According to r2SCAN on r2SCAN+rVV10 geometries, a C atom (in C2H5N; bonded to 3 H and N) of the adsorbed product of the step NMe2* → MeN=CH2* + H* (earlier: NMe2 is adsorbed alone) on clean Ru(0001) (θ = 0.99 nm⁻²) (remark: the product may have lower forms) has a Bader charge of C (ground state) of 0.29 e, a Bader charge of C (with the core hole, counting its charge) of -0.75 e and an adsorbate's gain of Bader electrons with the core hole (which overstates the charge transfer) of 0.58.
According to B2GP-PLYP-D3(BJ)//ωB97X-D3(BJ), the gas-phase dissociative electron attachment e⁻ + Mo(CO)(PMe3) → Mo(CO)⁻ + PMe3 (remark: not checked against measurements; spin-contaminated; a ground state's spin is unsure) has a thermochemical threshold energy at 0 K of 1.27 eV.
At the r2SCAN+rVV10 level, the reaction Si-N + H2O → Si-OH + H-N of one molecule with one Si-N bond in silicon-rich hydrogenated amorphous silicon nitride (SiN:H) with 13% H (modelled as Si52N56H16) (at one 1.75 Å bond picked as typical, with the attacked Si bonded to 1 H and 3 N, and the leaving N to 3 Si at angles of 108° and 125° to the bond, at the transition state) (remark: the glass is a bond-switching model; the attacked bond doesn't fully break) shows a Bader charge of the attacked Si of 3.04 e, a Bader charge of the leaving N of -2.18 e, a Bader charge of the molecule's O of -1.35 e and a Bader charge of the transferred H of 0.54 e.
According to harmonic transition-state theory on RPBE//rev-vdW-DF2, Al(CH3)2(a) → Al(CH3)(a) + CH3(a), RhAl(110), Al/Rh termination has a log10 of the forward rate constant in s⁻¹ (200 °C) of 10.3, a log10 of the forward rate constant in s⁻¹ (300 °C) of 10.7, a log10 of the forward rate constant in s⁻¹ (400 °C) of 11.0 and a log10 of the backward rate constant in s⁻¹ (300 °C, per site at unit coverages) of 8.4.
At the DFT-r2SCAN level, an aluminum-for-hafnium substitution complexed with a silicon-for-hafnium substitution (AlHf–SiHf) in monoclinic HfO2 in No. 14 (net charge -1 e) (remark: such values missed their lab check) shows an initial-state O 1s binding-energy shift from the perfect crystal (one atom 3.0 Å from the defect's centre) of 0.27 eV, an initial-state O 1s binding-energy shift from the perfect crystal (one atom 3.4 Å from the defect's centre) of -0.80 eV, an initial-state O 1s binding-energy shift from the perfect crystal (one atom 3.5 Å from the defect's centre) of -0.29 eV, an initial-state O 1s binding-energy shift from the perfect crystal (one atom 3.8 Å from the defect's centre) of -0.96 eV, an initial-state O 1s binding-energy shift from the perfect crystal (one atom 4.4 Å from the defect's centre) of -0.92 eV and an initial-state O 1s binding-energy shift from the perfect crystal (one atom 6.0 Å from the defect's centre) of -0.44 eV.
At the RPBE level, an ordered substitutional alloy with Ge occupying 1/2 of the Si sites in Si in No. 227 (cell formula SiGe, SG F-43m, charge 0, shear plane (111), shear direction [11-2], other σij = 0) shows a true shear stress (at 35% shear strain) of 6.15 GPa.
At the scalar-relativistic r2SCAN level, an isolated pair of neutral B and Ge atoms (lowest electronic state found, spin-unrestricted) shows an expectation value of S² (1.4 Å apart) of 0.95, an expectation value of S² (1.5 Å apart) of 0.97 and an expectation value of S² (1.6 Å apart) of 3.75.
According to DFT-HSE06, a tantalum-for-yttrium substitution (TaY) in yttrium aluminum garnet (Y3Al5O12) (Δμi = 0 for all elements, relative to the elemental phases) (remark: a hybrid suits this metal reservoir poorly; not checked against measurements) has a formation energy with Fermi level in mid gap of 3.30 eV, a most stable charge with Fermi level in mid gap of 2 e, a formation energy with Fermi level at valence band top (charge +2) of -3.00 eV, a formation energy with Fermi level at valence band top (charge +1) of 0.54 eV, a formation energy with Fermi level at valence band top (charge 0) of 5.54 eV and a formation energy with Fermi level at valence band top (charge -1) of 11.67 eV.
At the r2SCAN+rVV10 level, the reaction Si-O + HF → Si-F + H-O of one molecule with one Si-O bond in glassy SiO2 (avg. over 3 typical bond sites) (remark: this method missed its lab check on reaction energies; a learned potential made the glass) shows a reaction energy (from the free gas and the empty glass, negative if favourable) of 0.20 eV.
According to DFT-r2SCAN, a Zn atom (bonded to 4 O; 3.58 Å from the defect) (the lower in coupling of 2 such) at interstitial H (charge +1; as a hydroxyl; nearest metals Ga at 2.3 Å, Zn at 2.6 Å, Zn at 2.9 Å, Zn at 3.6 Å and Zn at 3.6 Å) in low-density amorphous InGaZnO4 (5.53 g/cm³) (remark: such values missed their lab check; a learned potential made the glass; includes a lasting rearrangement of the glass) has a quadrupole coupling C_Q of ⁶⁷Zn of -17.3 MHz and a field-gradient asymmetry η of 0.41.
At the DFT-r2SCAN level, a Ga atom (neighbours O at 1.82, 1.87 and 1.88 Å; H at 1.56 Å; nearest metal Zn at 2.91 Å; 1.56 Å from the defect) at interstitial H (charge -1; as H on metal; nearest metals Ga at 1.6 Å, Zn at 2.1 Å, In at 3.1 Å, Zn at 3.2 Å and In at 3.3 Å) in amorphous In-Ga-Zn-O (In:Ga:Zn = 3:1:2) (remark: not checked against measurements; a learned potential made the glass; usually not the lowest form at this charge; includes a lasting rearrangement of the glass; without the cell's charged background, about 0.2 eV higher per unit of positive charge; with the core hole its sign may differ) shows an initial-state Ga 1s binding-energy shift (relative to its element's mean in the defect-free film) of 0.01 eV and an initial-state Ga 1s binding-energy shift (relative to the same atom without the defect) of -0.20 eV.
At the DFT-PBEsol level, rutile TiO2 with 4 interstitial H and 1 Ti vacancy in 16 formula units (space group Cm, lowest-energy configuration sampled, fully relaxed at zero pressure, a ≤ b in the parent rutile frame) (remark: the same calculation in PBEsol on the r2SCAN+rVV10 structure missed its lab check) shows an optical permittivity along a of 6.68, an optical permittivity along b of 6.68 and an optical permittivity along c of 7.99.
According to PBEsol + non-self-consistent spin-orbit coupling on rescaled r2SCAN geometries, a freestanding [10-10]-oriented nanowire, 0.57 nm in diameter, of TaN in No. 187 (12 atoms per unit cell, composition Ta6N6) (remark: run without spin, though it may be magnetic) has a density of states at the Fermi level (broadened, with the Fermi level inside its gap) of 0.0564 states/(eV atom).
At the PBEsol on HSE06 geometries level, a substitutional titanium dopant (TiC) in cubic diamond (C) (charge -1, spin 1/2, about D2d symmetry, nucleus: Ti with 12 C at 1.85 to 2.58 Å, part of the defect and with the most spin) (remark: not checked against measurements) shows a quadrupole coupling eQVzz/h of ⁴⁷Ti of 21.3 MHz.
According to r2SCAN+rVV10, La-substituted GaN in the layered hexagonal phase, kept flat, with La at 8.33% cation-site occupancy (wz (0001) in-plane lattice, ε∥ = +2%, 1 SQS, Ga44La4N48) (remark: the same calculation in HSE06 missed its lab check) has a calculated band gap (counting any defect levels) of 1.89 eV.
At the r2SCAN+rVV10//rev-vdW-DF2 level, the reaction Ni(CH3C(O)CHC(CH2)O)(acac)* → Ni(acac)* + CH3C(O)CHC(CH2)O* on Si-terminated NiSi2(111) (acac: acetylacetonate) (remark: the same calculation in rev-vdW-DF2 missed its lab check; the barrier may be too low, as DFT didn't follow the whole path; the barrier may be far too high, as the path may not begin at the reactant's lowest pose) shows an activation barrier from the adsorbed reactant of 0.63 eV.
At the DFT-PBEsol level, P at the Σ9 (114)[1-10] symmetric tilt grain boundary in bcc Mo (1.19 solute atoms per nm²) (remark: the same calculation in r2SCAN missed its lab check) shows a segregation energy from its most stable site in bulk Mo (negative if bound) (most stable site) of -1.97 eV.
According to r2SCAN+rVV10 + harmonic transition-state theory on rescaled rev-vdW-DF2 geometries and vibrations, N diffusion into the Rh(100) surface (from the most stable adsorbed state of N to its most stable absorbed state at depth ≤ 2.15 Å, at 1.7 atoms/nm²) has a log10 of the rate constant in s⁻¹ (200 °C) of -5.6, a log10 of the rate constant in s⁻¹ (300 °C) of -2.5 and a log10 of the rate constant in s⁻¹ (400 °C) of -0.2.
According to DFT-HSE06, an N dangling bond (backed by two Si) near the interface of Si3N4 on the polar faces of Al0.25Ga0.75N (3.4 Å into the amorphous Si3N4 from interface 2, the N face, (000-1), of Al0.25Ga0.75N against Si3N4) (remark: one site in one model; this method missed its lab check) has a transition level above valence band of Al0.25Ga0.75N (0/-1) of 1.96 eV, a transition level below conduction band of Al0.25Ga0.75N (0/-1) of 1.76 eV, a transition level above valence band of amorphous Si3N4 (0/-1) of 1.33 eV and a transition level below conduction band of amorphous Si3N4 (0/-1) of 3.11 eV.
At the r2SCAN+rVV10 level, an inhibitor layer of 1,2,4-triazole (bound by triazole → C2H2N3* + ½ H2) on bare TiN(100) (1.78 nm² cell, 0.6 molecules per nm²) shows a fraction of the surface covered by the molecules' van der Waals spheres of 0.10, a diameter of the widest opening of 12.7 Å and a mean height of the molecules' top atoms above the surface of 4.2 Å.
According to r2SCAN+rVV10, vanadium on W's site in free-standing monolayer WS2 (2H) under 2% biaxial compression has a most stable charge with Fermi level in mid gap of -1 e.
According to PW6B95-D3(BJ)//ωB97X-D3(BJ), gaseous Co(OSi(NH2)3)(CO)2 (remark: a ground state's spin is unsure) has an energy of the singlet relative to the triplet of 9.7 kJ/mol.
According to ωB97M-V/SMD//B3LYP-D4, the intermediate in the aqueous cleavage of the Ga-O bond of Ga(OH)2(H2O)-OGa(OH)2(H2O) (a cluster model of Ga2O3) by acetic acid (3 further explicit waters, etchant at 1 mol/L, a path on which the metal first binds the new group; at this point: with the bond whole and a new group other than water on the metal) has a Ga-O Wiberg bond order (bond to the leaving group) of 0.50, an intrinsic atomic orbital charge on the central Ga of 1.35 e and an intrinsic atomic orbital charge on the leaving O of -0.83 e.
According to transition-state theory on HSE06-D3(BJ)//r2SCAN+rVV10, (2,4-dimethylpentadienyl)(ethylcyclopentadienyl)ruthenium adsorbed on amorphous TiO2 with 4.1 OH per nm² (1.46 nm² cell, gas at 10 Pa) (remark: not checked against measurements; one patch of a glass that a learned potential made) has a log10 of the equilibrium fractional coverage by the intact molecule, ignoring reactions (250 °C) of 0.0.
According to B2GP-PLYP-D3(BJ)//ωB97X-D3(BJ), gaseous AuMe(C2H4) (name: (ethylene)(methyl)gold) (remark: not checked against measurements) has a vertical ionization energy of 8.84 eV, an adiabatic ionization energy of 8.61 eV, an adiabatic electron affinity of 0.08 eV and an anion vertical detachment energy of 1.24 eV.
At the ωB97M-V/SMD//B3LYP-D4 level, the second transition state in the aqueous cleavage of the Hf-N bond of Hf(NH2)3-NHHf(NH2)3 (a cluster model of a nitrogen-rich nitride of Hf) by H3PO4 (3 further explicit waters, etchant at 1 mol/L, a path on which the metal first binds the new group; at this point: H transfer) shows a Hf-N Wiberg bond order (bond to the leaving group) of 0.77, an intrinsic atomic orbital charge on the central Hf of 1.66 e and an intrinsic atomic orbital charge on the leaving N of -1.04 e.
According to LAK + Landauer transport, Ni at the Σ9 (221)[1-10] symmetric tilt grain boundary in fcc Cu (substituting for Cu, 1.3 solute atoms per nm²) (remark: the same calculation in r2SCAN missed its lab check on pure metals' clean boundaries; the solute hardly binds there; the solute's site lies off the boundary plane; may not be converged) has a specific resistance added to the clean boundary's of 0.018 fΩ m², a specific resistance of 0.273 fΩ m², a mean electron reflection probability of 23.7 % and a Landauer conductance per area of 0.8679 ×10¹⁵ S/m².
At the DD-r2SCAN level, N on O's site next to Si on Hf's site in HfZrO4 in Pc (an ordered alloy, in its lowest form at each charge) (remark: not checked against measurements) shows a relaxation volume (charge -1, Fermi level at the valence band top) of 8.2 Å³, a relaxation volume (charge -1, Fermi level at the conduction band bottom) of 6.0 Å³, a slope of the formation energy with tensile biaxial strain in the (001) plane (charge -1, Fermi level at the valence band top) of -143 meV/% and a slope of the formation energy with tensile strain under uniaxial stress along [100] (charge -1, Fermi level at the valence band top) of -35 meV/%.
According to ωB97X-D3(BJ), gaseous AlF3(CO) (name: carbonyltrifluoroaluminium) has a Hirshfeld charge on the Al atom of 0.65 e, a Hirshfeld charge on each F atom of -0.30 e and a Hirshfeld charge on the carbonyl ligand of 0.26 e.
At the r2SCAN+rVV10 level, a freestanding ZrO2 membrane with (100) faces and 6 cation layers, derived from the monoclinic P21/c polymorph (each face with 1 extra O in peroxide form per 28 Å² surface cell) (remark: not checked against measurements) shows a change from the bulk in the spacing between cation layers 1 and 2 (counted from the surface, mean of both faces) of -1.4 %, a change from the bulk in the spacing between cation layers 2 and 3 (counted from the surface, mean of both faces) of 0.3 % and a change from the bulk in the spacing between cation layers 3 and 4 (counted from the surface, mean of both faces) of -0.1 %.
According to DFT-r2SCAN, polar orthorhombic (Pca21) ZrO2 with Gd on 3.12% of the cation sites and F on 1.56% of the anion sites (stress-free, one quasi-random Zr31GdO63F cell) (remark: not checked against measurements) has a Hill bulk modulus of 202 GPa and a Hill shear modulus of 104 GPa.
At the r2SCAN ΔSCF level, a random atom in amorphous In-Ga-Zn-O (In:Ga:Zn = 1:3:6) (pristine) (remark: not checked against measurements; a learned potential made the glass) shows a core-level In 3d binding-energy shift (relative to its element's mean in the defect-free film, highest of 8 sites) of 0.42 eV, a scatter (1σ) of the core-level In 3d binding-energy shift (over 8 sites) of 0.21 eV, a core-level In 3d binding-energy shift (relative to its element's mean in the defect-free film, mean over the 3 sites where it's bonded to 5 O) of 0.11 eV, a core-level In 3d binding-energy shift (relative to its element's mean in the defect-free film, mean over the 5 sites where it's bonded to 6 O) of 0.08 eV, a core-level O 1s binding-energy shift (relative to its element's mean in the defect-free film, mean over 32 sites) of -0.01 eV and a core-level O 1s binding-energy shift (relative to its element's mean in the defect-free film, lowest of 32 sites) of -0.91 eV.